Computed values

A neutral Mg vacancy in MgY3C (No. 221) (40-atom cell, from the pure elements) was studied in OFR2 (remark: doubtful: it includes the strain energy of another functional's geometry), where its E_form equals 1.55 eV.
Within HSE, the Pt4Ag (0001) surface (No. 166) (11.6 Å film) is found to have an E_vac − EF of 5.97 eV.
A freestanding sheet of WMo3Se4Te4 (No. 8) (1 layer) was studied in rVV10 (remark: doubtful), where its ionization energy equals 5.56 eV.
SrAuSbSe3 (No. 11) was studied in HSE, where its computed Eg equals 0.00 eV.